Computed values

PBEsol gives AlTi$_{2}$HfC$_{4}$ (Pmmm, #47) a mean atomic volume of 10.5 Å3/atom.
N12 gives SnPbGe3Si3 (Pm) a density of states within about 0.4 eV of the Fermi energy of 0.096 states/eV per atom.
rev-vdW-DF2 gives NiAsS$_{4}$ (C2/m, #12) a density of states within about 0.2 eV of the Fermi energy of 0.581 states/eV per atom.
PBEsol predicts that Cs3KLi2P2 (Pm) (remark: doubtful) has an orientationally averaged effective hole mass (harmonic average) of 1.934 m₀.